| crystal | symmetry | method | result | lab value |
|---|---|---|---|---|
| Pd₃Mg₂Sb | P3̄m1 | DFT (r2SCAN) | density 8.18 g/cm³; energy above competing phases 15 meV/atom; cohesive energy 3.70 eV/atom; states at Fermi level 0.34 per eV per atom | - |
| Pd₄Ti₃ | I4/mmm | DFT (r2SCAN) | density 8.70 g/cm³; energy above competing phases 22 meV/atom; cohesive energy 4.93 eV/atom; states at Fermi level 0.86 per eV per atom | - |
| LaS₃ | Cmcm | rev-vdW-DF2 | density 4.44 g/cm³; energy above competing phases 229 meV/atom; states at Fermi level 0.20 per eV per atom | - |
| MoWNb | Fmm2 | DFT (r2SCAN) | density 12.58 g/cm³; energy above competing phases 47 meV/atom; cohesive energy 6.73 eV/atom; states at Fermi level 0.48 per eV per atom | - |
| HfSb | Cmcm | DFT (r2SCAN) | density 10.87 g/cm³; energy above competing phases -95 meV/atom; cohesive energy 5.08 eV/atom; states at Fermi level 0.57 per eV per atom | - |
| GaCu₂BS₄ | I4̄ | DFT (r2SCAN) | density 4.29 g/cm³; energy above competing phases 9 meV/atom; cohesive energy 4.13 eV/atom | - |
| zinc hexafluorostannate (ZnSnF₆) | R3̄ | DFT (r2SCAN) | density 4.66 g/cm³; energy above competing phases -78 meV/atom; cohesive energy 3.90 eV/atom | - |
| GaCoFe | P3̄m1 | DFT (r2SCAN) | density 8.54 g/cm³; energy above competing phases 75 meV/atom; cohesive energy 4.21 eV/atom; states at Fermi level 0.44 per eV per atom | - |
| Ta₄SeS | P4mm | r²SCAN+rVV10 | density 12.91 g/cm³; energy above competing phases 31 meV/atom; cohesive energy 7.07 eV/atom; states at Fermi level 0.59 per eV per atom | - |
| RuCr₅V₆ | Immm | DFT (r2SCAN) | density 7.19 g/cm³; energy above competing phases 32 meV/atom; cohesive energy 4.41 eV/atom; states at Fermi level 0.72 per eV per atom | - |
| Sr₃ScB₃O₉ | R3̄ | DFT (r2SCAN) | density 4.13 g/cm³; energy above competing phases -22 meV/atom; cohesive energy 6.53 eV/atom | - |
| Zr₅CSb₃ | P6₃/mcm | DFT (r2SCAN) | density 7.70 g/cm³; energy above competing phases -11 meV/atom; cohesive energy 5.74 eV/atom; states at Fermi level 0.69 per eV per atom | - |
| potassium iodate (KIO₃) | R3c | DFT (r2SCAN) | density 4.02 g/cm³; energy above competing phases -91 meV/atom; cohesive energy 3.13 eV/atom | KIO3 (triclinic, P1): density 3.89 g/cm³ |
| Ti₂SiN | P6₃/mmc | DFT (r2SCAN) | density 4.68 g/cm³; energy above competing phases 59 meV/atom; cohesive energy 6.02 eV/atom; states at Fermi level 0.32 per eV per atom | - |
| YCuTe2 | P3m1 | r²SCAN+rVV10 | density 6.10 g/cm³; cohesive energy 4.42 eV/atom | - |
| zircon-type ScAsO4 | I41/amd | DFT (r2SCAN) | density 4.41 g/cm³; energy above competing phases -117 meV/atom; cohesive energy 5.51 eV/atom | - |
| In₂Zn₅S₈ | P2 | DFT (r2SCAN) | density 4.14 g/cm³; energy above competing phases 24 meV/atom; cohesive energy 3.27 eV/atom | - |
| PtSc₂Ge | Fm3̄m | DFT (r2SCAN) | density 8.08 g/cm³; energy above competing phases 164 meV/atom; states at Fermi level 0.47 per eV per atom | - |
| ZrCa₂O₄ | Pbam | DFT (r2SCAN) | density 4.23 g/cm³; energy above competing phases -7 meV/atom; cohesive energy 6.52 eV/atom | - |
| Cu₃KAs₂ | C2/m | r²SCAN+rVV10 | density 5.89 g/cm³; energy above competing phases 27 meV/atom; cohesive energy 3.46 eV/atom; states at Fermi level 0.31 per eV per atom | - |
| Zn3TeS2 | Cc | DFT (r2SCAN) | density 4.82 g/cm³; energy above competing phases 42 meV/atom; cohesive energy 2.90 eV/atom | - |
| SnMnSb | Fmmm | DFT (r2SCAN) | density 7.52 g/cm³; energy above competing phases 174 meV/atom; cohesive energy 2.97 eV/atom; states at Fermi level 0.49 per eV per atom | - |
| Ti₈C₄N₃ | C2/m | DFT-PBEsol | density 5.12 g/cm³; energy above competing phases 30 meV/atom; states at Fermi level 0.31 per eV per atom | - |
| PdBiS | P2₁3 | DFT (r2SCAN) | density 9.03 g/cm³; energy above competing phases -5 meV/atom; cohesive energy 3.51 eV/atom; states at Fermi level 0.34 per eV per atom | - |